First-principles data

Task: estimate the optB86b-vdW result for YInBr4 (space group No. 88).
Answer: net magnetic moment 0.00 μB/atom